| compound | space group | theory | remark | density of states within about 0.4 eV of the Fermi level [states/eV per atom] | shear modulus (Hill average) [GPa] | Young's modulus (Hill average) [GPa] | highest zone-centre vibration of the computed cell [cm⁻¹] | energy of mixing from MoRh2Cu and MoCo2Cu in the I4/mmm structure [meV/atom] | Poisson's ratio (Hill average) |
|---|---|---|---|---|---|---|---|---|---|
| Cu2RhCo3Mo2 | C222, No. 21 | PBEsol | doubtful: it relaxed to a cell whose proportions differ from the given one's by over 8% | 0.777 | 107.2 | 283.3 | 270.3 | 19.72 | 0.321 |